Calculated properties

[r2SCAN+rVV10] Ni(001) on Al2O3(0001) (corundum structure) (remark: this method failed a lab check: a work of adhesion's change between two substrates): work of separation = 1.73 J/m², work of adhesion (at most twice the metal's surface energy) = 1.73 J/m², contact angle = 114 degrees; vs experiment: Ni on Al2O3: work of adhesion = 0.518 J/m² (polycrystal, sintered at 1400 C in Ar)